Simulation summary

compound & symmetry & system & method & remark & calculated bandgap energy [eV] \\
\hline
NiCo2Mo3Si3 & P3m1, no. 156 & - & DFT (r2SCAN) & - & 0.0 \\
SrPSe3 & P2_1/c, no. 14 & (1 1 0) surface plane, 9.2-Å-thick slab & DFT (r2SCAN) & doubtful: the gap is so narrow that the bands may be crossed or inverted & 0.0 \\
AlTlSe2 & I4/mcm, no. 140 & - & GW (G0W0 from HSE06) & - & 1.3 \\
Ga2Au2Sb & P6_3/mmc, no. 194 & (0001) surface plane, 6.4-Å-thick slab & r2SCAN+SOC & - & 0.0 \\